Calculated properties

Co2RhAl4 (R-3m); PET-OMat-S (machine-learned potential) (remark: without LO-TO splitting); highest phonon wavenumber at q = 0 (without LO–TO splitting): 364 cm^-1
PtZrSnSe6 (P312); rev-vdW-DF2; calculated VBM–CBM gap: 0.39 eV
beta-Cr₂N, at 8 GPa; r2SCAN meta-GGA; ΔV/V: -2.377 %
W2Co3PtNi2 (Pmm2); N12; cell volume per atom: 12.1 A^3/atom
Cd₂SiTe₄ (I4̄2m); r2SCAN meta-GGA; cell volume per atom: 34.7 A^3/atom
MgCd₃TeSe₃ (R3m); DFT (PBEsol); bulk elastic modulus: 47 GPa
W₄Mo₃ (R3̄m), -2.4% biaxial strain in the (0001) plane; PET-MAD-S 1.6 (machine-learned potential); strain energy: 22.68 meV/atom; half-trace of the in-plane stress tensor (compression negative): -9.778 GPa
La₅Cu₄Al (P4/mmm); DFT (PBEsol); cell volume per atom: 23.7 A^3/atom